Simulation summary

In4Al2N3P3 (space group Cm), neutral nitrogen vacancy (V_N) (2-fold site), 36-atom cell, from the pure elements / r2SCAN / formation energy 2.49 eV
Ir2AuZn3 (space group Cmmm), neutral Au-on-Ir antisite, 24-atom cell, from the pure elements / HSE06 (remark: doubtful: it includes the strain energy of another functional's geometry) / formation energy 0.42 eV
Hf2TiCu4Si4 (space group C2/m), neutral titanium on the copper site (Ti_Cu), 33-atom cell, from the pure elements / MACE-MPA-0 (machine-learned potential) / formation energy 0.23 eV
Ca3Cu2Zn2P4 (space group P-3m1), neutral H interstitial, 44-atom cell, from the pure elements / PBEsol (remark: doubtful) / formation energy 0.40 eV
Pt5Ag6 (space group Cm), neutral platinum vacancy (V_Pt) (next to 7 Ag and 5 Pt), 33-atom cell, Ag-rich / HSE06 (remark: doubtful: it includes the strain energy of another functional's geometry) / formation energy 1.47 eV
IrGaO4 (space group I4_1md), neutral iridium vacancy (V_Ir), 24-atom cell, from the pure elements / MS-PBEl (remark: doubtful: it includes the strain energy of another functional's geometry) / formation energy 7.18 eV
Cd2Zn2Se3Te (space group Pm), neutral tellurium on the cadmium site (Te_Cd) (site 3 of 4), 32-atom cell, from the pure elements / vdW-DF-C09 (remark: doubtful: it includes the strain energy of another functional's geometry) / formation energy 2.70 eV
Sr2HgPBi (space group P2_1/m), neutral bismuth vacancy (V_Bi), 30-atom cell, from the pure elements / HSE06 (remark: doubtful: it includes the strain energy of another functional's geometry) / formation energy 1.75 eV
MnCo4In (space group F-43m), neutral manganese vacancy (V_Mn), 24-atom cell, from the pure elements / r2SCAN / formation energy 2.10 eV
Ga7PAs2Sb4 (space group Imm2), neutral antimony vacancy (V_Sb) (site 1 of 4), 28-atom cell, from the pure elements / r2SCAN+rVV10 / formation energy 2.95 eV
ZrTi3Zn8 (space group P3m1), neutral zinc vacancy (V_Zn) (site 1 of 4), 36-atom cell, from the pure elements / r2SCAN / formation energy 1.83 eV
RuPt2CuAl8 (space group P422), neutral Pt vacancy (next to 8 Al and 2 Cu), 24-atom cell, from the pure elements / HSE06 (remark: doubtful: it includes the strain energy of another functional's geometry) / formation energy 2.90 eV
SrPd2In (space group P6_3/mmc), neutral argon interstitial (Ar_i), 32-atom cell, from the pure elements / PBEsol / formation energy 2.31 eV
YScIn2N4 (space group Cmmm), neutral oxygen interstitial (O_i), 32-atom cell, from the pure elements / HSE06 (remark: doubtful: it includes the strain energy of another functional's geometry) / formation energy 0.35 eV
In3Ga3Al2Sb8 (space group Cm), neutral gallium vacancy (V_Ga) (site 1 of 3), 48-atom cell, from the pure elements / r2SCAN (remark: doubtful) / formation energy 2.24 eV
Ta2PdSe6 (space group C2/m), neutral tantalum vacancy (V_Ta), 27-atom cell, from the pure elements / r2SCAN+rVV10 / formation energy 5.58 eV